Calculated properties

We ran rigid-ion Morse (force field) on the (0001) surface plane of Sc₂O₃ (R3̄c, #167) (4.7-Å-thick slab) and found that its surface formation energy is 1.83 J m⁻².
When a neutral Ru-on-Pt antisite defect in Ru₂Pt (R32, #155) (24-atom host supercell, Pt-rich regime) is calculated with PBEsol, the ΔE_f is -0.41 eV.
We ran r2SCAN on Zr2MoW3N6 (Cm) and found that its ΔE_f is -0.76 eV per atom.
When the (010) surface plane of PdTeSe (P2₁/c, #14) (12.8-Å-thick slab) is calculated with r2SCAN, the vacuum work function is 4.94 eV.
When Th₃Rh₃Al₂Ga (Amm2, #38) is calculated with PBEsol, the ΔE_f is -0.89 eV per atom.
We ran PBE on Ru replacing Ta in CrTaO₄ (Cmmm, #65) (sublattice concentration 1/4) (remark: doubtful) and found that its ΔE_sub is 5.48 eV.
We ran HSE06@PBE on Rb substituting for Cs in CsLiSO4 (P63) (1 in 4) and found that its computed largest energy gap near the Fermi level is 7.112 eV and its computed ε(lowest unoccupied) − ε(highest occupied) is 7.112 eV.
We ran PBEsol+U on a neutral O vacancy (site 4 of 6) in Pb₃ZrTi₂O₉ (Pmm2, #25) (30-atom supercell) and found that its computed largest energy gap near the Fermi level is 0.883 eV and its computed ε(lowest unoccupied) − ε(highest occupied) is 0.810 eV.